Within PBE0-D3(BJ)//ωB97X-D3(BJ), gaseous ZrCl3(O2CH) (name: trichloro(formato)zirconium) (remark: not checked against measurements) is found to have an IP_vert of 11.15 eV, an ionization energy (adiabatic) of 10.39 eV, a vertical electron affinity EA_v of 1.08 eV, an adiabatic electron affinity E_ea of 1.43 eV and a vertical detachment energy (VDE) of the anion of 1.96 eV. Within PBE0-D3(BJ)//ωB97X-D3(BJ), gaseous VF5 (name: vanadium pentafluoride) (remark: not checked against measurements) is found to have an IP_vert of 14.63 eV, an ionization energy (adiabatic) of 12.94 eV, a vertical electron affinity EA_v of 3.65 eV, an adiabatic electron affinity E_ea of 4.22 eV and a vertical detachment energy (VDE) of the anion of 4.76 eV. gaseous Au(NH3) (name: amminegold) was studied in CCSD(T)//ωB97X-D3(BJ) (remark: not checked against measurements), where its IP_vert equals 7.07 eV, its ionization energy (adiabatic) equals 6.79 eV, its vertical electron affinity EA_v equals 0.85 eV, its adiabatic EA (anion relaxes to weakly associated fragments) equals 2.05 eV and its vertical photodetachment energy of the anion (loosely associated fragments) equals 2.54 eV. gaseous TaMeCl3 (name: trichloro(methyl)tantalum) was studied in r²SCAN-D4//ωB97X-D3(BJ) (remark: not checked against measurements), where its IP_vert equals 7.15 eV, its ionization energy (adiabatic) equals 6.67 eV and its vertical electron affinity EA_v equals 1.08 eV.